Calculated properties

- intermetallic La₃Mg₂Sn in Cmmm: r²SCAN states at Fermi level with spin-orbit coupling 1.02 per eV per atom
- intermetallic Sc₅Hf₅Sn₆ in Amm2: r²SCAN states at Fermi level with spin-orbit coupling 0.49 per eV per atom
- intermetallic HfPd₉In₂ in P4/mmm: r²SCAN states at Fermi level with spin-orbit coupling 0.46 per eV per atom
- intermetallic NiRhPt₂ in P4/mmm: r²SCAN states at Fermi level with spin-orbit coupling 1.25 per eV per atom, cohesive energy with spin-orbit coupling 5.10 eV/atom
- Y₈C₃Te₂ in P1̄: r²SCAN states at Fermi level with spin-orbit coupling 0.52 per eV per atom
- gallium chromium tin oxide GaCrSnO₆ in P4₂nm: r²SCAN+U states at Fermi level with spin-orbit coupling 0.03 per eV per atom
- Ru2AuZn9 in P4/mmm: r²SCAN states at Fermi level with spin-orbit coupling 0.35 per eV per atom
- copper magnesium iridium oxide CuMg₂IrO₆ in P2₁/c: r²SCAN states at Fermi level with spin-orbit coupling 0.06 per eV per atom, cohesive energy with spin-orbit coupling 4.69 eV/atom
- intermetallic SrPt₅Ga₂ in Immm: r²SCAN states at Fermi level with spin-orbit coupling 0.32 per eV per atom
- intermetallic HfFeNiAl in F4̄3m: r²SCAN states at Fermi level with spin-orbit coupling 0.43 per eV per atom, cohesive energy with spin-orbit coupling 5.13 eV/atom
- intermetallic MoCo₄Pt in F4̄3m: r²SCAN states at Fermi level with spin-orbit coupling 1.18 per eV per atom
- intermetallic Nb₂Co₃Ir₃ in P6̄m2: r²SCAN states at Fermi level with spin-orbit coupling 0.49 per eV per atom, cohesive energy with spin-orbit coupling 6.10 eV/atom
- intermetallic PtCuZn₆ in R3̄m: r²SCAN states at Fermi level with spin-orbit coupling 0.22 per eV per atom, cohesive energy with spin-orbit coupling 2.42 eV/atom
- intermetallic Pt₇AlSn₂ in I4/mmm: r²SCAN states at Fermi level with spin-orbit coupling 0.50 per eV per atom
- palladium bismuth antimonide Pd₆BiSb in P4/mmm: r²SCAN states at Fermi level with spin-orbit coupling 0.79 per eV per atom
- manganese protactinium oxide Mn₂PaO₆ in I4/mmm: r²SCAN+U states at Fermi level with spin-orbit coupling 0.15 per eV per atom
- Hf5FeCo4 in P4/mmm: r²SCAN states at Fermi level with spin-orbit coupling 0.41 per eV per atom, cohesive energy with spin-orbit coupling 5.69 eV/atom
- intermetallic Pd₂PtCu₉ in P4/mmm: r²SCAN states at Fermi level with spin-orbit coupling 0.39 per eV per atom
- thallium uranium tin telluride Tl₂U₂SnTe₆ in C2/m: r²SCAN+rVV10 states at Fermi level with spin-orbit coupling 0.31 per eV per atom
- intermetallic MgPdPt₄ in P2₁/m: r²SCAN states at Fermi level with spin-orbit coupling 0.98 per eV per atom
- intermetallic NbPd₆Sn in P4/mmm: r²SCAN states at Fermi level with spin-orbit coupling 0.51 per eV per atom
- lithium yttrium protactinium selenide Li₄Y₃PaSe₈ in R3̄m: r²SCAN states at Fermi level with spin-orbit coupling 0.39 per eV per atom
- Sc2BiP in P63/mmc: r²SCAN states at Fermi level with spin-orbit coupling 0.49 per eV per atom
- MnPd2Te6 in C2/m: r²SCAN+rVV10 states at Fermi level with spin-orbit coupling 0.43 per eV per atom